Computed values

lanthanum manganite (Imma)
functional: PBEsol+DMFT
largest local d moment surviving at long times in the paramagnet: 3.855 Bohr magnetons
highest instantaneous on-site magnetic moment of the d electrons: 3.990 Bohr magnetons

C4N5Se3 (P-1), at 4.5 GPa
functional: rVV10
volume per atom: 13 Å3/atom

Zn5HgSSe5 (R3)
functional: HSE06 hybrid DFT
ΔEf: -0.8 eV atom⁻¹

PbFI, nanosheet
functional: DFT (PBEsol)
VBM depth below vacuum: 6.5 eV

ZnGa4As4S (R3m)
functional: r2SCAN meta-GGA
conduction-band effective mass: 0.07 m0

Bi2Te3O10 (C2/c)
functional: MACE-MPA-0 (machine-learned potential)
remark: doubtful: it relaxed to a cell whose proportions differ from the given one's by over 8%
min. optical phonon freq. at Γ (imag. as negative): 33.83 1/cm

C4Cl6Ge2O4Ru (P21/c), at 2 GPa
functional: optPBE-vdW
remark: doubtful
conduction-band effective mass: 7.16 m0

LaSeCl (Pmmn), in the YSeCl lattice
functional: rev-vdW-DF2
remark: doubtful
hole effective mass mh* harmonically averaged over directions: 0.552 m0

LiAgAlInS4 (I-4), +1.5% shear, axes [001] and [100]
functional: DFT (PBEsol)
conduction-band effective mass: 0.26 m0

In2Se5 (Cc)
functional: MACE-MPA-0+D3(BJ) (machine-learned potential)
shear modulus (VRH average): 9.33 GPa
Hill-averaged Young's modulus: 24.47 GPa
νH: 0.311
longitudinal wave speed cL in a polycrystal: 2.529 km/s
shear sound speed (polycrystalline): 1.325 km/s
θD from the mean sound velocity: 145.5 K

Sn3CuNi2 (R-3c)
functional: SevenNet-l3i5 (machine-learned potential)
min. optical phonon freq. at Γ (imag. as negative): 44.63 1/cm

scandium aluminate (P21/m)
functional: r2SCAN+D3(BJ)
remark: doubtful
hole effective mass mh* harmonically averaged over directions: 2.259 m0

parawollastonite-type cadmium metasilicate, uniaxial strain ∥ [010]: +2%
functional: r2SCAN meta-GGA
remark: doubtful
hole effective mass mh* harmonically averaged over directions: 3.012 m0

Na2TlPO4 (I-42m)
functional: DFT (PBEsol)
remark: without LO-TO splitting
maximum zone-center phonon frequency (no LO-TO splitting): 949 1/cm

Ba2ScVO6 (Fm-3m)
functional: PBE+U
ΔEf: -3.2 eV atom⁻¹

Be4Zn2Se5Te (P3m1), (0001) plane strained biaxially by +1%
functional: HSE06 hybrid DFT
volume per atom: 20 Å3/atom